Calculations on Au4TeSe5 (space group I4/m) (at the lattice parameters of Ag4TeSe5) with GGA-PBEsol yield a mean distance from the Au site to its 6 nearest neighbours of 2.729 Å.

Calculations on Au3BiTe4 (space group C2/m) with r²SCAN yield a mean distance from the Au site to its 6 nearest neighbours of 3.017 Å.